First-principles data

- Cs2CaCd2Te4 (cesium calcium cadmium telluride) (C2/m), neutral Ca on the Cd site, vs. pure elements, 36 atoms/cell: DFT (r2SCAN) formation enthalpy -1.98 eV